Computed values

| Compound | Space group | Functional | Calculated energy gap [eV] |
|---|---|---|---|
| Mn8Co4Si3Ge | P-43m, cubic | PBEsol+DMFT | 0.0 |